Task: estimate the ωB97M-V//r²SCAN+rVV10 result for the reaction O-H* + ZrCp(NMe2)3 → O-Zr(C5H5)(NMe2)2* + HNMe2 (ZrCp(NMe2)3 = (cyclopentadienyl)tris(dimethylamido)zirconium) at a full inhibitor layer of aniline (bound by aniline + OH* → C6H6N* + H2O; 4.2 per nm²) on amorphous HfO₂ with 6.7×10¹⁴ OH/cm² (1.19 nm² supercell) (remark: not checked against measurements; a surface atom is drawn up, over an unknown barrier; one patch of a glass that a learned potential made).
Answer: ΔEr for forming the adsorbed products from the non-interacting reactants 0.86 eV and reaction energy including product desorption, relative to the separated reactants 0.77 eV

Q: What does RPBE//r²SCAN+rVV10 give for the reaction Hf(NMe2)4 → C8H23HfN4* + H* (by C-H scission; Hf(NMe2)4 = tetrakis(dimethylamido)hafnium) on bare Ir(111) surface (1.02 nm² supercell) (remark: not checked against measurements)?
A: The reaction energy to the adsorbed products relative to the separated reactants (annealed surface) is 0.15 eV.

Task: estimate the rev-vdW-DF2//r²SCAN+rVV10 result for the reaction Si(OH)(OtBu)3 → Si(OtBu)3* + OH* (Si(OH)(OtBu)3 = tris(tert-butoxy)(hydroxy)silane) at a full inhibitor layer of (dimethylamino)trimethylsilane (bound by SiMe3(NMe2) → SiC5H14N* + ½ H2; 2.0 per nm²), less one molecule per cell, on bare Mo(110) surface (1.54 nm² supercell) (remark: not checked against measurements).
Answer: ΔEr for forming the adsorbed products from the non-interacting reactants -1.00 eV

Task: estimate the rev-vdW-DF2//r²SCAN+rVV10 result for the reaction [C4H9S]* + GaMe3 → Me* + [C4H9S]GaMe2 (GaMe3 = trimethylgallium) at a full inhibitor layer of butanethiol (bound by BuSH → C4H9S* + ½ H2; 5.6 per nm²) on bare (100) face of TiN (1.78 nm² supercell) (remark: not checked against measurements; in the adsorbed product the ligand only bridges to the surface; the reference layer relaxed to a lower form).
Answer: ΔEr for forming the adsorbed products from the non-interacting reactants 1.47 eV

Q: What does RPBE//r²SCAN+rVV10 give for the reaction Ru(EtCp)2 → Ru(EtCp)* + EtCp* (Ru(EtCp)2 = bis(ethylcyclopentadienyl)ruthenium) on disordered RuO2 layer on Ru(0001), with 3.8 OH per nm² (a model of ruthenium's native oxide) (1.57 nm² cell) (remark: not checked against measurements; its electronic state is in doubt; one patch of a glass that a learned potential made)?
A: The ΔEr for forming the adsorbed products from the non-interacting reactants is 3.38 eV.

Task: estimate the rev-vdW-DF2//r²SCAN+rVV10 result for the reaction Ru(acac)2(CO)2 → RuC12H14O6* (in which its C bonds to the surface's O; Ru(acac)2(CO)2 = bis(acetylacetonato)dicarbonylruthenium) on monoclinic ZrO₂(1̄11), hydroxylated (4.5 bridging OH per nm²) (1.33 nm² supercell) (remark: not checked against measurements).
Answer: ΔEr for forming the adsorbed products from the non-interacting reactants -1.02 eV

Q: What does rev-vdW-DF2//r²SCAN+rVV10 give for the reaction HfCl4 → HfCl3* + Cl* at a full inhibitor layer of aniline (bound by aniline → C6H6N* + ½ H2; 4.0 per nm²), less one molecule per cell, on O-precovered Ru(0001) (θ = 0.25 ML, hcp hollows, 2×2 structure) (1.76 nm² supercell) (remark: not checked against measurements)?
A: The ΔEr for forming the adsorbed products from the non-interacting reactants is -2.22 eV.

Task: estimate the optB88-vdW//r²SCAN+rVV10 result for the reaction O-H* + Ru(tmm)(CO)3 → O-Ru(CO)3(tmm·H)* (Ru(tmm)(CO)3 = tricarbonyl(trimethylenemethane)ruthenium) at a full inhibitor layer of (dimethylamino)trimethylsilane (bound by SiMe3(NMe2) + H* → SiC3H9* + C2H7N; 2.5 per nm²) on low-cristobalite SiO₂(101) carrying 4.9 single (non-geminal) silanols per nm² (1.63 nm² supercell) (remark: not checked against measurements).
Answer: ΔEr for forming the adsorbed products from the non-interacting reactants 0.77 eV

Task: estimate the rev-vdW-DF2//r²SCAN+rVV10 result for the reaction Ru(PhEt)(Et-chd) → Ru(PhEt)* + Et-chd (Ru(PhEt)(Et-chd) = (1-ethyl-1,4-cyclohexadiene)(ethylbenzene)ruthenium) on amorphous Al2O3 with 7.2 F per nm² (1.11 nm² cell) (remark: not checked against measurements; one patch of a glass that a learned potential made; the slab has a lower form).
Answer: ΔEr for forming the adsorbed products from the non-interacting reactants 0.64 eV, reaction energy including product desorption, relative to the separated reactants 1.10 eV and by-product desorption energy 0.46 eV

Q: What does rev-vdW-DF2//r²SCAN+rVV10 give for the reaction MoF6 → MoF5* + F* on clean CoSi₂(111) whose top three atomic planes are Si, Co and Si, in that order (1.10 nm² supercell) (remark: not checked against measurements; a structure isn't fully relaxed; other bonds change too)?
A: The ΔEr for forming the adsorbed products from the non-interacting reactants is -2.37 eV.

Task: estimate the rev-vdW-DF2//r²SCAN+rVV10 result for the reaction WOCl4 → WOCl3* + Cl* at a full inhibitor layer of butanethiol (bound by BuSH → C4H9S* + ½ H2; 6.1 per nm²), less one molecule per cell, on bare W(110) surface (1.48 nm² supercell) (remark: not checked against measurements; the inhibitors move aside, over an unknown barrier; the reference layer relaxed to a lower form).
Answer: ΔEr for forming the adsorbed products from the non-interacting reactants -1.80 eV

Q: What does optB88-vdW//r²SCAN+rVV10 give for the reaction MoOCl3* + H2 → MoHOCl2* + HCl on a-TiO₂ (4.1 OH/nm²) bearing O-MoOCl₃* from O-H* + MoOCl₄ → O-MoOCl₃* + HCl (1.46 nm² supercell) (remark: not checked against measurements; one patch of a glass that a learned potential made)?
A: The ΔEr for forming the adsorbed products from the non-interacting reactants is 0.63 eV, the reaction energy including product desorption, relative to the separated reactants is 1.02 eV and the by-product desorption energy is 0.39 eV.

Q: What does r²SCAN+rVV10 give for the reaction Ru(EtCp)2 → C14H17Ru* + H* (by C-H scission; Ru(EtCp)2 = bis(ethylcyclopentadienyl)ruthenium) at a full inhibitor layer of butylphosphonic acid (bound by BuPO3H2 + OH* → PC4H10O3* + H2O; 3.4 per nm²), less one molecule per cell, on Mo native oxide, modeled as a-MoO₃ with 4.1 OH/nm² (1.46 nm² supercell) (remark: not checked against measurements; its electronic state is in doubt; may be too low, as electrons probably enter the slab's coarsely sampled conduction band; one patch of a glass that a learned potential made; the reference layer relaxed to a lower form)?
A: The ΔEr for forming the adsorbed products from the non-interacting reactants is 0.04 eV.

Q: What does r²SCAN+rVV10 give for the reaction Hf(NMe2)4 → Hf(NMe2)3* + NMe2* (Hf(NMe2)4 = tetrakis(dimethylamido)hafnium) at a full inhibitor layer of aniline (bound by aniline → C6H6N* + ½ H2; 3.7 per nm²) on bare Cu(110) surface (1.08 nm² supercell) (remark: not checked against measurements)?
A: The ΔEr for forming the adsorbed products from the non-interacting reactants is 0.45 eV.

Q: What does r²SCAN+rVV10 give for the reaction Cl* + Hf(NEtMe)4 → NEtMe* + HfCl(NEtMe)3 (Hf(NEtMe)4 = tetrakis(ethylmethylamido)hafnium) on Cl/Si(100)-(2×1) at one Cl per dimer atom (1.18 nm² supercell) (remark: not checked against measurements; the gaseous product is hardly bound there)?
A: The ΔEr for forming the adsorbed products from the non-interacting reactants is 0.18 eV.

Q: What does rev-vdW-DF2//r²SCAN+rVV10 give for the reaction Mo(cht)(CO)2* + H2 → MoH(CO)2(cht·H)* (with further changes of bonds) on amorphous Ta₂O₅ with 4.7 OH/nm² after Mo(cht)(CO)₃ → Mo(cht)(CO)₂* + CO (1.27 nm² supercell) (remark: not checked against measurements; one patch of a glass that a learned potential made; other bonds change too; the slab has a lower form)?
A: The ΔEr for forming the adsorbed products from the non-interacting reactants is 0.50 eV.

Q: What does ωB97M-V//r²SCAN+rVV10 give for the reaction O-H* + HfCl4 → O-HfCl3* + HCl at a full inhibitor layer of butanethiol (bound by BuSH + OH* → C4H9S* + H2O; 5.5 per nm²), less one molecule per cell, on (0001)-oriented wurtzite ZnO with a hydroxyl-terminated surface carrying 5.6 bridged OH groups/nm² (1.44 nm² supercell) (remark: not checked against measurements; other bonds change too; the polar slab has an unscreened field)?
A: The reaction energy including product desorption, relative to the separated reactants is -0.14 eV.